[DFT-r2SCAN] CrIr4 (No. 87), (001) slab, 5.7 Å slab: density of states N(E) averaged over approximately EF ± 0.2 eV = 0.996 states/eV per atom, near-EF spin polarization = 15.58 %, highest spin magnetic moment among all atomic sites = 3.441 μ_B
[DFT-HSE06] Li3LaNb4O12 (No. 204), Bi_Nb, substituted fraction x = 1/8: substitution energy E_sub = 4.8 eV
[optB88-vdW] SrIrBN (No. 129), (100) slab, 13.1 Å slab (remark: doubtful: it includes the strain energy of another functional's geometry): surface energy γ = 1.8 J/m²
[PBEsol+D3(BJ)+SOC] In2Po5 (No. 12) (remark: doubtful: it includes the strain energy of another functional's geometry): E_form = 0.0 eV/atom
[r2SCAN+D3(BJ)] Y2ZnAl (No. 38), v_Zn (q = 0), 24-atom simulation cell: density of states N(E) averaged over approximately EF ± 0.4 eV = 0.941 states/eV per atom
[DFT-r2SCAN] La13Zn2 (No. 2): density of states N(E) averaged over approximately EF ± 0.4 eV = 1.329 states/eV per atom
[DFT-HSE06] Ga7AlN5P3 (No. 6), C_N (site 1 of 5), substituted fraction x = 1/10: calculated energy gap between occupied and unoccupied states = 0.000 eV
[DFT-PBEsol] geikielite (magnesium titanate), Mo_Ti, substituted fraction x = 1/8: calculated width of the largest electronic gap close to EF = 2.836 eV, calculated energy gap between occupied and unoccupied states = 0.000 eV; vs experiment: undoped MgTiO3 (geikielite, R-3): band gap = 3.7 eV